Simulation summary

Al(C<sub>2</sub>H<sub>5</sub>)F* → AlF* + C<sub>2</sub>H<sub>5</sub>* on Al-terminated Ni<sub>2</sub>Al<sub>3</sub>(10-11) was studied in rev-vdW-DF2 (remark: the barrier may be too low, as DFT didn't follow the whole path), where its breaking Al-C bond distance at the TS equals 2.58 angstrom, its magnitude of the TS imaginary frequency with the slab atoms held fixed equals 38 1/cm, its net atomic Bader charges summed over the adsorbate in the transition state equals -0.80 e and its ZPE correction to the forward barrier equals -0.03 eV.
the reaction Al(C2H5)3* → Al(C2H5)2* + C2H5* on Al/Ni-terminated NiAl(110) precovered with 3.0 Me-amd per nm² (1.64 nm² cell, Me-amd: N,N'-dimethylacetamidinate) was studied in rev-vdW-DF2 (remark: the barrier may be too high, as the path starts above the reactants' lowest state), where its breaking Al-C bond distance at the TS equals 2.99 angstrom, its magnitude of the TS imaginary frequency with the slab atoms held fixed equals 86 1/cm, its net atomic Bader charges summed over the adsorbate in the transition state equals -0.26 e and its ZPE correction to the forward barrier equals 0.03 eV.
Within rev-vdW-DF2, *Al(CH<sub>3</sub>CH(CH<sub>2</sub>)CH<sub>3</sub>)3F → *Al(CH<sub>3</sub>CH(CH<sub>2</sub>)CH<sub>3</sub>)2F + *CH<sub>3</sub>CH(CH<sub>2</sub>)CH<sub>3</sub> on RuAl(110) (Al/Ru termination) is found to have a breaking Al-C bond distance at the TS of 2.81 angstrom, a magnitude of the TS imaginary frequency with the slab atoms held fixed of 71 1/cm, a net atomic Bader charges summed over the adsorbate in the transition state of -0.59 e and a ZPE correction to the forward barrier of -0.01 eV.
Within rev-vdW-DF2, Al(CH<sub>3</sub>)<sub>2</sub>Cl* → Al(CH<sub>3</sub>)Cl* + CH<sub>3</sub>* on PF<sub>3</sub>-precovered (3.0 nm⁻²) Al/Rh-terminated RhAl(110) (slab cell with a surface area of 1.01 nm²) is found to have a breaking Al-C bond distance at the TS of 3.21 angstrom, a magnitude of the TS imaginary frequency with the slab atoms held fixed of 60 1/cm, a net atomic Bader charges summed over the adsorbate in the transition state of 0.18 e and a ZPE correction to the forward barrier of -0.04 eV.